Compound, Space group, Case, Method, Remark, Surface energy [J m⁻²], measured
β-Si3N4(0001) slab, P6_3/m, t_film = 7.3 Å, PBE+D3(BJ), doubtful: it includes the strain energy of another functional's geometry, 3.08, Si3N4 (phase not stated): mean surface energy = 1.8 J/m² (clean powder surface)
Sn2Ge4Se3Te3, Cm, "(010) surface, 6.3 Å film", DFT (r2SCAN), doubtful: it includes the strain energy of another functional's geometry, 0.32, -
SnO2(0001) slab, P3_221, t_film = 6.4 Å, PBE+D3, doubtful: it includes the strain energy of another functional's geometry, 0.78, -
ilmenite SnCdO3(0001) slab, R-3, t_film = 5.0 Å, DFT-PBE, doubtful: it includes the strain energy of another functional's geometry, 0.62, -